Crystal & System & Method & Remark & Result & expt. \\
\hline
VPd2 in contact with In2AsP(110) & - & DFT-r2SCAN & - & interface energy -0.10 J m-2 & - \\
GeS(001) deposited on TlCl(100) & - & r2SCAN+rVV10 & - & work of separation W_sep 0.22 J m-2; shortest interatomic distance across the interface 3.35 Å; interfacial dipole energy 0.41 eV & - \\
Cd0.0625Mg0.9375S/Ge0.9375Sn0.0625 on Ge0.9375Sn0.0625(110) & - & HSE06 + SOC & this method failed a lab check: barrier for electrons & conduction band offset Ec(Ge0.9375Sn0.0625) − Ec(Cd0.0625Mg0.9375S) -0.537 eV & - \\
Zr3Ta on a SiO2 substrate & - & DFT-r2SCAN & a learned potential made the glass & effective work function of the metal on the dielectric 3.594 eV; vacuum work function of the electrode cleaved from the insulator 3.353 eV; unrelaxed Wad 2.710 J m-2 & - \\
SiO2(101) (P4_12_12) deposited on hexagonal Co(0001) & - & r2SCAN+rVV10 & this method missed its lab check & film k-value (static, out-of-plane) 4.05 & - \\
VAu2 on O-terminated diamond(111) & - & r2SCAN with HSE06 band edges & this method failed its lab check & Ec − EF at the interface 3.51 eV; EF − Ev at the interface 1.78 eV & - \\
ZrN(100) contact on InGaO3(10-12) & - & r2SCAN+rVV10 with HSE06 band edges & this method failed a lab check: a barrier's change between two metals on one substrate & Ec − EF at the interface -0.68 eV; EF − Ev at the interface 3.98 eV & - \\
YP(100) contact on MnSe(100) & - & r2SCAN+rVV10 with HSE06 band edges & this method failed a lab check: a barrier's change between two metals on one substrate & Ec − EF at the interface 1.95 eV; EF − Ev at the interface 0.25 eV & - \\
Cl interstitial at the Y3Si5(0001)/Si(111) interface & incorporated dose: 1.3x10^14 at/cm2 & DFT-HSE06 & another sort of site lies lower; a lone dopant may differ; an idealized interface; the same calculation in r2SCAN failed its lab check & n-type SBH 0.25 eV; φB,p 0.90 eV & - \\
Zn0.8125Cd0.0625Mg0.125S0.0625Se0.9375/MgS heterojunction on MgS(001) & - & HSE06 + SOC & - & conduction band offset Ec(MgS) − Ec(Zn0.8125Cd0.0625Mg0.125S0.0625Se0.9375) 0.604 eV; valence band offset Ev(Zn0.8125Cd0.0625Mg0.125S0.0625Se0.9375) − Ev(MgS) 1.571 eV; theoretical Eg(Zn0.8125Cd0.0625Mg0.125S0.0625Se0.9375) 2.364 eV; theoretical Eg(MgS) 4.539 eV & - \\
AlGaAs2(100) [zincblende (110)]/GaAs(110) junction & - & r2SCAN+rVV10 with HSE06 band edges & not checked against measurements & valence band offset Ev(AlGaAs2) − Ev(GaAs) -0.28 eV; conduction band offset Ec(AlGaAs2) − Ec(GaAs) 0.16 eV & the interface of GaAs with Ga0.5Al0.5As: valence band offset = 210 meV (GaAs's edge is the higher, deduced from modulation-doped p-channel heterojunction) \\
ThOTe(001) deposited on Lu2O3(110) & - & r2SCAN+rVV10 & - & work of separation W_sep 0.40 J m-2; shortest interatomic distance across the interface 3.00 Å; interfacial dipole energy 0.29 eV & - \\
AuIn2 on AlP(110) & - & DFT-r2SCAN & - & interface energy 0.97 J m-2 & - \\
crystalline CrNi on a ZrO2 substrate & - & DFT-r2SCAN & a learned potential made the glass & vacuum work function of the electrode cleaved from the insulator 4.660 eV; unrelaxed Wad 2.951 J m-2 & - \\
Fm-3m HoAs(100) on P-6m2 WN(10-10) & - & r2SCAN+rVV10 & - & work of separation W_sep 0.85 J m-2; shortest interatomic distance across the interface 2.52 Å; work function difference (HoAs minus WN) -1.05 eV & - \\
Fe(110) deposited on LaCuO3(10-14) & - & r2SCAN+rVV10 & - & work of separation W_sep 4.22 J m-2; shortest interatomic distance across the interface 1.88 Å; work function difference (Fe minus LaCuO3) -0.78 eV & - \\